We ran harmonic transition-state theory on RPBE//rev-vdW-DF2 on the reaction Ru(C6H6)(chd)* → Ru(cyclo[CH2CHCHCHCHCH])(C6H6)* + H* on Ru(10-15) precovered with 5.9 O per nm² (1.69 nm² cell, chd: 1,3-cyclohexadiene) (remark: the layer rearranges into a higher form than its reference, and a lower one may exist; an adsorbate's ring lies on the surface, and has nearly left its metal; the barrier may be far too high, as the path may not begin at the reactant's lowest pose; the search may have missed a lower arrangement of the layer; the barrier may be too low, as DFT didn't follow the whole path; may be too fast, as any rise to the separated fragments isn't counted) and found that its log10 of the forward rate constant in s⁻¹ (200 °C) is 10.6, its log10 of the forward rate constant in s⁻¹ (300 °C) is 11.2 and its log10 of the forward rate constant in s⁻¹ (400 °C) is 11.6.
We ran r²SCAN on Pd2Al3 (P-3m1) (D5₁₃ structure, uniaxial tension along [2-1-10], all other stress components relaxed) (remark: past the first instability in r2SCAN) and found that its stiffness of the softest long-wavelength acoustic wave (at 15% tensile strain) is 16.3 GPa and its stiffness of the softest long-wavelength acoustic wave (at 17.5% tensile strain) is 6.5 GPa.
We ran HSE06 on an aluminum–fluorine defect pair (Al_Ge–F_i) in diamond-cubic Ge (Fd-3m) (at the measured lattice, charge 0, C1 but nearly Cs symmetry, local vibrational mode: the 3rd highest of 4, an asymmetric Ge-Al-Ge stretch) (remark: the cell may be too small) and found that its harmonic wavenumber (64-site cell, one k-point) is 401 cm-1.
When N on Si's site near the interface of pseudomorphic Si0.75Ge0.25 on Si(001) (at a depth of 7.9 Å in the Si0.75Ge0.25 from interface 1) is calculated with r²SCAN (remark: one site in one model; one charge is only metastable; the same calculation in HSE06 missed its lab check), the transition level above valence band of Si0.75Ge0.25 (+1/0) is -0.11 eV.